Q: What does LAK with a full core hole on r²SCAN geometries give for an O atom (neighbours Ga at 1.85 Å (which has 4 O), Zn at 1.91 Å (4 O), Zn at 1.97 Å (4 O)) in a-InGaZnO4 cooled at a rate of 270 × 10¹² K/s (pristine, quenched model 1, 1 eV broadening, energies calibrated against the measured ZnO peak) (remark: not checked against measurements; a learned potential made the glass)?
A: The peak cross-section of the O K-edge absorption (1st of 2 peaks) is 0.99 Mb and the peak cross-section of the O K-edge absorption (2nd of 2 peaks) is 0.53 Mb.